With r2SCAN+rVV10 and r2SCAN, we obtain for the tin oxide SnO [Pca2$_1$, No. 29] an α$_e$ of 0.893, an electron-polaron binding energy E$_b$ of 49 meV, a polaron-renormalized electron effective mass of 0.60 m_0, an α$_h$ of 1.17, a polaron binding energy E$_p$ (holes) of 64 meV and a hole polaron effective mass of 1.1 m_0.

Calculations on MgBe2Se3 [Cc] with r2SCAN yield an α$_e$ of 0.638, an electron-polaron binding energy E$_b$ of 36 meV, a polaron-renormalized electron effective mass of 0.42 m_0, an α$_h$ of 0.949, a polaron binding energy E$_p$ (holes) of 53 meV and a mean LO phonon frequency ω$_{LO}$ of 55 meV.

Calculations on the cesium gallium hydride CsGaH$_4$ [Pnma, No. 62] with r2SCAN yield an α$_e$ of 4.42, an electron-polaron binding energy E$_b$ of 143 meV, a polaron-renormalized electron effective mass of 2.2 m_0, an α$_h$ of 9.08 and a mean LO phonon frequency ω$_{LO}$ of 30 meV.

Calculations on the strontium lanthanum oxide SrLa$_2$O$_4$ [Fd-3m, No. 227] with r2SCAN yield an α$_e$ of 2.38, an electron-polaron binding energy E$_b$ of 145 meV, a polaron-renormalized electron effective mass of 0.82 m_0 and a mean LO phonon frequency ω$_{LO}$ of 59 meV.